[LDA] HgGaCl4 [P-1], -2.4% uniaxial strain along [100]: strain energy Es = 1.232 meV per atom, uniaxial stress (tension positive) = -0.688 GPa